Formula  Symmetry  System  Theory  Lattice constant a [Å]  Lattice constant b [Å]  Lattice constant c [Å]  Mean distance from the doped site to its 6 nearest neighbours [Å]  Change in volume per atom [%]
Na$_{2}$PS$_{3}$  C2/m  K substituting for Na (K$_\text{Na}$) (site 2 of 2), 1 in 12  r2SCAN  6.774  11.27  7.660  3.045  2.861